We ran r²SCAN on MgZn7O8 in Cm, #8 and found that its mass density is 5.36 g/cc, its signed distance to the hull of all other phases (positive above) is 12 meV atom⁻¹ and its cohesive energy is 3.96 eV per atom.
We ran r²SCAN on Ti2Ta2C3O in R-3m and found that its mass density is 9.98 g/cc, its signed distance to the hull of all other phases (positive above) is 37 meV atom⁻¹, its cohesive energy is 7.69 eV per atom and its DOS at the Fermi level is 0.36 per eV per atom.
When FeNiSb6 in C2/m, #12 is calculated with r²SCAN, the mass density is 7.45 g/cc, the signed distance to the hull of all other phases (positive above) is -5 meV atom⁻¹, the cohesive energy is 3.15 eV per atom and the DOS at the Fermi level is 0.00 per eV per atom. Experiment gives Fe0.5Ni0.5Sb3 (alloy, skutterudite, Im-3) a density of 7.47 g/cm³ (298 K, X-ray density).
We ran r²SCAN on Ba2CdSbO6 in Fm-3m, #225 and found that its mass density is 6.73 g/cc, its signed distance to the hull of all other phases (positive above) is 55 meV atom⁻¹, its cohesive energy is 4.57 eV per atom and its DOS at the Fermi level is 0.62 per eV per atom.
We ran r²SCAN on Sr3Ti3O8 in Pmmm and found that its mass density is 4.95 g/cc, its signed distance to the hull of all other phases (positive above) is 16 meV atom⁻¹, its cohesive energy is 6.31 eV per atom and its DOS at the Fermi level is 0.24 per eV per atom.
We ran r²SCAN on Nb2CAs MAX phase in P63/mmc and found that its mass density is 7.88 g/cc, its signed distance to the hull of all other phases (positive above) is -6 meV atom⁻¹, its cohesive energy is 6.59 eV per atom and its DOS at the Fermi level is 0.33 per eV per atom. As measured, it has a density of 8.025 g/cm³ (theoretical density from lattice parameters).
We ran r²SCAN on Ba3ScBiSb2 in C2/m, #12 and found that its mass density is 5.06 g/cc, its signed distance to the hull of all other phases (positive above) is 44 meV atom⁻¹ and its cohesive energy is 3.68 eV per atom.
We ran r2SCAN+rVV10 on NiAs-type BeTe in P6_3/mmc, #194 and found that its mass density is 5.91 g/cc, its signed distance to the hull of all other phases (positive above) is 541 meV atom⁻¹, its cohesive energy is 3.12 eV per atom and its DOS at the Fermi level is 0.12 per eV per atom. Experiment gives BeTe (F-43m) a density of 5.09 g/cm³ and a cohesive energy of 661 kJ/mol (heats of formation).